First-principles data

Calculations on a (110)-oriented ZnHfN₂ surface in I4̄2d, tetragonal (film thickness 5.0 Å) with r²SCAN+D3(BJ)+SOC (remark: doubtful: it includes the strain energy of another functional's geometry) yield an E_surf of 2.01 J/m^2.

With MACE-MPA-0 (machine-learned potential), we obtain for the (010) surface of AgCuNiSn in P21/m (6.5 Å film) an E_surf of 0.84 J/m^2.

Calculations on the (11-20) surface of Hf4AuSnN2 in P-6m2 (8.1 Å film) with PBEsol yield an E_surf of 1.88 J/m^2.

With r²SCAN+SOC, we obtain for a (110)-oriented La₂IrPd surface in Fm3̄m, cubic (film thickness 7.6 Å) (remark: doubtful: it includes the strain energy of another functional's geometry) an E_surf of 0.92 J/m^2.

Calculations on a (0001)-oriented Ta₂Mo₅ surface in R3̄m, rhombohedral (film thickness 19.3 Å) with MACE-MPA-0 (machine-learned potential) yield an E_surf of 3.10 J/m^2.

With PBEsol, we obtain for the (100) surface of BaZn2Si2 in I4/mmm (4.4 Å film) an E_surf of 0.90 J/m^2.

With PBEsol, we obtain for a (110)-oriented SrHfPd₂ surface in P4/mmm, tetragonal (film thickness 4.8 Å) an E_surf of 0.97 J/m^2.

Calculations on a (100)-oriented ordered ZnSe₀.₂Te₀.₈ surface in I4̄m2, tetragonal (film thickness 8.5 Å) with PBEsol yield an E_surf of 0.33 J/m^2.

Calculations on a (0001)-oriented InSnBr₃ surface in R3̄, rhombohedral (film thickness 14.2 Å) with HSE06 (remark: doubtful: it includes the strain energy of another functional's geometry) yield an E_surf of 0.04 J/m^2.

Calculations on a (100)-oriented Fe₅Ga surface in C2/m, monoclinic (film thickness 10.3 Å) with PBEsol yield an E_surf of 2.81 J/m^2.

With r2SCAN, we obtain for the (110) surface of yttrium tantalate (YTaO₄) in I4₁md, tetragonal (film thickness 4.9 Å) an E_surf of 0.80 J/m^2.

Calculations on a (010)-oriented LaRuSi₂ surface in P2₁/m, monoclinic (film thickness 4.1 Å) with HISS+SOC (remark: doubtful: it includes the strain energy of another functional's geometry) yield an E_surf of 1.45 J/m^2.

With LDA, we obtain for a (100)-oriented PtPd₄Cu₄ surface in I4/mmm, tetragonal (film thickness 8.0 Å) (remark: doubtful: it includes the strain energy of another functional's geometry) an E_surf of 2.26 J/m^2.

With PBEsol, we obtain for the (001) surface of Ba2CuO4 in I4/mmm (12.8 Å film) an E_surf of 0.37 J/m^2.

With r²SCAN+D4, we obtain for a (010)-oriented K₂MgH₃F surface in Immm, orthorhombic (film thickness 10.1 Å) an E_surf of 0.47 J/m^2.

With r²SCAN+D4, we obtain for a (100)-oriented ordered Cd₀.₂Zn₀.₈S surface in Imm2, orthorhombic (film thickness 7.7 Å) an E_surf of 0.62 J/m^2.

Calculations on a (100)-oriented RaBe₂P₂ surface in I4/mmm, tetragonal (film thickness 9.4 Å) with BEEF-vdW (remark: doubtful: it includes the strain energy of another functional's geometry) yield an E_surf of 0.88 J/m^2.

Calculations on a (110)-oriented LaYAg₂ surface in Fm3̄m, cubic (film thickness 13.0 Å) with r2SCAN yield an E_surf of 0.92 J/m^2.

Calculations on a (001)-oriented ordered RuGe₀.₅Si₀.₅ surface in P2₁, monoclinic (film thickness 9.5 Å) with LDA (remark: doubtful: it includes the strain energy of another functional's geometry) yield an E_surf of 2.78 J/m^2.

Calculations on a (100)-oriented MgLa₂Y surface in C2/m, monoclinic (film thickness 7.8 Å) with HISS (remark: doubtful: it includes the strain energy of another functional's geometry) yield an E_surf of 0.82 J/m^2.

With HSE06, we obtain for a (100)-oriented K₂CaSn₂S₄ surface in C2/m, monoclinic (film thickness 13.0 Å) an E_surf of 0.25 J/m^2.

Calculations on a (100)-oriented CaZn₂GaAl surface in Imm2, orthorhombic (film thickness 12.2 Å) with vdW-DF-cx (remark: doubtful: it includes the strain energy of another functional's geometry) yield an E_surf of 1.38 J/m^2.

With PBEsol, we obtain for the (010) surface of CoPdAu2Sn4 in C2/m (6.2 Å film) an E_surf of 1.05 J/m^2.

With SevenNet-0 (machine-learned potential), we obtain for a (100)-oriented Ta₆WC₇ surface in C2/m, monoclinic (film thickness 9.8 Å) an E_surf of 1.95 J/m^2.